Calculated properties

Q: What does HSE06 hybrid DFT give for Hg2Cu3S5 in R3m, No. 160?
A: The density of states within about 0.2 eV of the Fermi energy is 0.519 states/eV per atom.

Task: estimate the r2SCAN meta-GGA result for cubic perovskite BaNbO3 in Pm-3m (at 15 GPa).
Answer: density of states within about 0.2 eV of the Fermi energy 0.225 states/eV per atom, Hill-averaged shear modulus G_H 116.0 GPa, VRH Young's modulus 301.4 GPa, single-crystal elastic constant C11 462.5 GPa, single-crystal elastic constant C12 143.5 GPa and single-crystal elastic constant C44 93.57 GPa

Task: estimate the r²SCAN+SOC result for RhGa in Pm-3m, No. 221 (on the lattice of CoGa).
Answer: density of states within about 0.2 eV of the Fermi energy 0.275 states/eV per atom

Task: estimate the r²SCAN-L result for ZnZrRuRh in F-43m, No. 216.
Answer: density of states within about 0.2 eV of the Fermi energy 0.693 states/eV per atom and average Fermi velocity 4.217 10⁵ m/s

Q: What does r2SCAN meta-GGA give for LaRhAs in I4_1md, No. 109?
A: The density of states within about 0.2 eV of the Fermi energy is 0.530 states/eV per atom.

Task: estimate the r2SCAN meta-GGA result for WPdSi2 in P4/mmm, No. 123.
Answer: density of states within about 0.2 eV of the Fermi energy 0.495 states/eV per atom, average Fermi velocity 4.189 10⁵ m/s, isotropically averaged Drude plasma energy 5.373 eV, in-plane Drude plasma frequency 6.142 eV, intraband plasma frequency ω_p (E ∥ c) 3.340 eV and product of resistivity and electron mean free path, averaged over directions 12.05 10⁻¹⁶ Ω m²

Q: What does optB88-vdW give for Pt4AgTiCu4 in Pmmm?
A: The density of states within about 0.2 eV of the Fermi energy is 0.536 states/eV per atom.

Q: What does DFT (PBEsol) give for Ti2NbAl3 in Cmmm, No. 65?
A: The density of states within about 0.2 eV of the Fermi energy is 0.691 states/eV per atom, the Hill-averaged shear modulus G_H is 71.72 GPa, the VRH Young's modulus is 182.2 GPa, the isotropically averaged Drude plasma energy is 4.694 eV, the product of resistivity and electron mean free path, averaged over directions is 10.69 10⁻¹⁶ Ω m² and the ν (Hill average) is 0.270.

Task: estimate the DFT (PBEsol) result for CuAuO2 in R-3m.
Answer: density of states within about 0.2 eV of the Fermi energy 0.472 states/eV per atom and average Fermi velocity 3.422 10⁵ m/s

Task: estimate the TPSS result for Tl3H2F in I4/mmm, No. 139 (on the lattice of K3H2F).
Answer: density of states within about 0.2 eV of the Fermi energy 0.112 states/eV per atom

Task: estimate the r2SCAN meta-GGA result for In4AlN2Sb3 in R3m, No. 160 (on the lattice of In4AlN2As3) (remark: doubtful).
Answer: density of states within about 0.2 eV of the Fermi energy 0.157 states/eV per atom

Task: estimate the r²SCAN+D3(BJ)+SOC result for VReS3Se in P3m1 (remark: doubtful: a missing or small moment may come from starting with too little spin, or none).
Answer: density of states within about 0.2 eV of the Fermi energy 0.852 states/eV per atom

Q: What does DFT-LDA give for TiNbAl in P6_3/mmc, No. 194?
A: The density of states within about 0.2 eV of the Fermi energy is 0.480 states/eV per atom.

Q: What does HSE06 hybrid DFT give for quaternary Heusler MnCoNiSn in F-43m, No. 216?
A: The density of states within about 0.2 eV of the Fermi energy is 0.164 states/eV per atom, the near-E_F spin polarization is 50.25 % and the maximum local spin moment is 4.121 Bohr magnetons.

Task: estimate the vdW-DF3-opt1 result for Mg2NiAg in Fm-3m, No. 225.
Answer: density of states within about 0.2 eV of the Fermi energy 0.423 states/eV per atom and average Fermi velocity 8.062 10⁵ m/s

Q: What does HSE06 hybrid DFT give for Au2TeS in Cmc2_1, No. 36?
A: The density of states within about 0.2 eV of the Fermi energy is 0.209 states/eV per atom.

Task: estimate the WC result for HfCoNiSi3 in R3m (at 6 GPa).
Answer: density of states within about 0.2 eV of the Fermi energy 0.346 states/eV per atom

Q: What does PBEsol+SOC give for Sc3NiIn2 in P4/mmm, No. 123?
A: The density of states within about 0.2 eV of the Fermi energy is 0.656 states/eV per atom, the maximum local spin moment is 0.244 Bohr magnetons and the magnitude of the largest atomic orbital magnetic moment is 0.003 Bohr magnetons.

Task: estimate the DFT-LDA result for MgRu2Al3 in P4/mmm, No. 123.
Answer: density of states within about 0.2 eV of the Fermi energy 0.232 states/eV per atom

Q: What does DFT (PBEsol) give for WPd2 in Immm (+2% biaxial strain in the (001) plane)?
A: The density of states within about 0.2 eV of the Fermi energy is 0.581 states/eV per atom, the average Fermi velocity is 5.020 10⁵ m/s, the strain energy is 18.48 meV/atom and the mean in-plane stress σ_∥ (positive = tensile) is 9.781 GPa.

Task: estimate the HSE06 hybrid DFT result for BaPtZn2Ge in I4mm.
Answer: density of states within about 0.2 eV of the Fermi energy 0.346 states/eV per atom

Q: What does DFT-LDA give for W2VSi6 in C222, No. 21?
A: The density of states within about 0.2 eV of the Fermi energy is 0.284 states/eV per atom.

Task: estimate the MN15-L result for ZrMoN in P4/nmm, No. 129 (at 12 GPa).
Answer: density of states within about 0.2 eV of the Fermi energy 0.382 states/eV per atom

Q: What does r2SCAN meta-GGA give for CoMn8 in I4/mmm, No. 139 (remark: not the ground state; doubtful)?
A: The density of states within about 0.2 eV of the Fermi energy is 1.469 states/eV per atom, the Hill-averaged shear modulus G_H is 130.6 GPa, the VRH Young's modulus is 343.3 GPa, the single-crystal elastic constant C11 is 523.1 GPa, the single-crystal elastic constant C12 is 141.0 GPa and the single-crystal elastic constant C13 is 260.2 GPa.